Computed values

| formula | case | method | remark | interaction energy (0.5 Å apart) [eV] | interaction energy (0.6 Å apart) [eV] | interaction energy (0.7 Å apart) [eV] | interaction energy (0.8 Å apart) [eV] | interaction energy (0.9 Å apart) [eV] | interaction energy (1 Å apart) [eV] |
|---|---|---|---|---|---|---|---|---|---|
| isolated system of one neutral fluorine atom and one neutral lutetium atom | lowest electronic state found, relative to the separate atoms | scalar-relativistic LDA | not checked against measurements | 922.5 | 499.3 | 274.7 | 154.5 | 88.77 | 51.28 |